DFT results

At the DFT-r2SCAN level, CaCoSi2 (Cmcm, #63) shows a magnetic moment per atom of 0.0 μ_B/atom.
According to Boltzmann equation in r²SCAN, Pt2Sc2O7 (Fd-3m, #227) has a ratio of coherence conductivity κc to total lattice thermal conductivity κL at 300 K (BTE with the r2SCAN functional) of 3.00 %, a κL anisotropy (max/min) at 300 K from the r²SCAN phonon BTE of 1.00, a lattice contribution to the thermal conductivity along the least conducting axis at 300 K, calculated by solving the BTE with the r²SCAN functional of 16.65 W/(m·K), a r2SCAN average phonon linewidth-to-frequency ratio at 300 K of 1.9 % and a r²SCAN-calculated mean κph at 300 K of 16.65 W/(m·K).